DFT results

AsH₃ adsorbed on bare α-quartz SiO₂(0001) with siloxane-bridge termination, non-dissociative adsorption, θ = 0.70 nm⁻² / ωB97M-V//r²SCAN+rVV10 (remark: not checked against measurements) / adsorption energy (negative if bound): -0.19 eV